First-principles data

When a C atom (bonded to H, 2 C and Co; one of 4 alike) of intact adsorbed CoCp2 on bare cubic TaN(100), distorted (coverage 0.65 per nm²) is calculated with r2SCAN ΔSCF on r2SCAN+rVV10 geometries (remark: its lab check passed, but had no case like this; the thin slab distorts; the surface is metastable, as it has a lower form; partly dissociated, with a bond stretched by over 18%; the slab is probably too thin, so it may be 0.4 eV off), the core-level C 1s binding energy (from the Fermi level, calibrated to one measured line) is 284.23 eV.
We ran HSE06 ΔSCF on r2SCAN+rVV10 geometries on a C atom (in a molecule with no bond to the surface; bonded to 3 C and Ru; one of 2 alike) of intact adsorbed Ru(EtCp)2 on amorphous HfO₂ surface at a coverage of 6.7 OH per nm² (at a coverage of 0.84/nm²) (remark: its lab check passed, but had no case like this; one small patch, and a learned potential made the glass) and found that its core-level C 1s binding energy (from the vacuum level of the adsorbate-free surface, calibrated to one measured line) is 289.39 eV.
We ran HSE06 ΔSCF on r2SCAN+rVV10 geometries on a C atom (bonded to 3 H and O; one of 4 alike) of intact adsorbed Hf(OMe)4 on hydroxylated anatase TiO2(001), with 4.7 terminal OH per nm² (coverage 0.78 per nm²) (remark: its lab check passed, but had no case like this; the real surface's full reconstruction is left out) and found that its core-level C 1s binding energy (from the vacuum level of the adsorbate-free surface, calibrated to one measured line) is 291.87 eV.
When a C atom (bonded to 2 H, O and C) of intact adsorbed SiMe3(OEt) on hydroxylated (1̄11) face of monoclinic-phase ZrO₂ bearing 4.5 bridging OH groups per square nanometer (at a coverage of 0.75/nm²) is calculated with HSE06 ΔSCF on r2SCAN+rVV10 geometries (remark: its lab check passed, but had no case like this; a bond of the surface opens), the core-level C 1s binding energy (from the vacuum level of the adsorbate-free surface, calibrated to one measured line) is 291.89 eV.
We ran PBEsol ΔSCF on r2SCAN+rVV10 geometries on a C atom (bonded to 3 C, and to W of the surface) of intact adsorbed Ru(EtCp)2 on adsorbate-free W (110) facet (at a coverage of 0.88/nm²) (remark: its lab check passed, but had no case like this; partly dissociated, with a bond stretched by over 18%) and found that its core-level C 1s binding energy (from the Fermi level, calibrated to one measured line) is 284.02 eV.
When a C atom (in CH3; bonded to 3 H, and to Zn of the surface) of the adsorbed product of the step AlMe3 → AlMe2* + Me* on clean wurtzite ZnO(101̄0) (at a coverage of 0.75/nm²) is calculated with PBEsol ΔSCF on r2SCAN+rVV10 geometries (remark: its lab check passed, but had no case like this; the product may have lower forms), the core-level C 1s binding energy (from the vacuum level of the adsorbate-free surface, calibrated to one measured line) is 288.03 eV.
We ran PBEsol ΔSCF on r2SCAN+rVV10 geometries on a C atom (bonded to 2 C and N, and to Cu of the surface) of intact adsorbed aniline on adsorbate-free Cu (100) facet (at a coverage of 0.99/nm²) (remark: its lab check passed, but had no case like this) and found that its core-level C 1s binding energy (from the Fermi level, calibrated to one measured line) is 285.85 eV.
We ran r2SCAN ΔSCF on r2SCAN+rVV10 geometries on a C atom (in C4H10AlO3; bonded to 2 H, O and C) of the adsorbed product of the step O-AlEt2* + O3 → O-AlEt(CH2CH2-OOOH)* (earlier: AlEt3 monomer binds at O-H and loses Et as C2H6) on hydroxylated (0001) surface of α-Al₂O₃ with a bridging OH density of 15.3 nm⁻² (at a coverage of 0.73/nm²) (remark: its lab check passed, but had no case like this; the product may have lower forms) and found that its core-level C 1s binding energy (from the vacuum level of the adsorbate-free surface, calibrated to one measured line) is 290.38 eV.
When a C atom (bonded to H, 2 C and Pt, and to Mo of the surface) of intact adsorbed Pt(MeCp)Me3 on adsorbate-free Mo (110) facet (at a coverage of 0.89/nm²) is calculated with PBEsol ΔSCF on r2SCAN+rVV10 geometries (remark: its lab check passed, but had no case like this; partly dissociated, with a bond stretched by over 18%), the core-level C 1s binding energy (from the Fermi level, calibrated to one measured line) is 284.48 eV.
When a C atom (in C11H24N3Zr; bonded to H, 2 C and Zr; one of 5 alike) of reacted ZrCp(NMe2)3 (turned into C11H24N3Zr (with H from the slab, on O)) on OH- and NH-covered beta-phase Si₃N₄(0001) (6.0 and 6.0 per nm², respectively) (at a coverage of 0.67/nm²) is calculated with HSE06 ΔSCF on r2SCAN+rVV10 geometries (remark: its lab check passed, but had no case like this; the surface is metastable, as it has a lower form; other products may be lower), the core-level C 1s binding energy (from the vacuum level of the adsorbate-free surface, calibrated to one measured line) is 289.90 eV.
We ran r2SCAN ΔSCF on r2SCAN+rVV10 geometries on a C atom (bonded to O and 2 C, and to Co of the surface) of intact adsorbed acetone on bare Co(0001) (coverage 1.19 per nm²) and found that its core-level C 1s binding energy (from the Fermi level, calibrated to one measured line) is 284.95 eV.
We ran HSE06 ΔSCF on r2SCAN+rVV10 geometries on a C atom (bonded to 3 H and N; C-N 1.45 Å; one of 4 alike) of intact adsorbed ZrCp(NMe2)3 on dimerized Si(100) (2×1) with a monolayer of F, one on each dimer atom (at a coverage of 0.85/nm²) (remark: its lab check passed, but had no case like this; at best metastable, as a reacted form is lower) and found that its core-level C 1s binding energy (from the vacuum level of the adsorbate-free surface, calibrated to one measured line) is 291.46 eV.